r2SCAN run on wurtzite BeO, B_{Be}–F_{O} pair, charge -2 (remark: such values missed their lab check, which had only other elements; functionals differ on Be's initial-state shifts) finished: Be 1s XPS binding energy shift from the pristine host (initial-state approximation, one atom 1.4 Å away from the defect center) = -1.53 eV, Be 1s XPS binding energy shift from the pristine host (initial-state approximation, one atom 1.5 Å away from the defect center) = -0.66 eV, Be 1s XPS binding energy shift from the pristine host (initial-state approximation, one atom 2.2 Å away from the defect center) = -0.78 eV, Be 1s XPS binding energy shift from the pristine host (initial-state approximation, one atom 2.3 Å away from the defect center) = -2.44 eV, Be 1s XPS binding energy shift from the pristine host (initial-state approximation, one atom 2.5 Å away from the defect center) = -0.45 eV, Be 1s XPS binding energy shift from the pristine host (initial-state approximation, one atom 3.4 Å away from the defect center) = -0.89 eV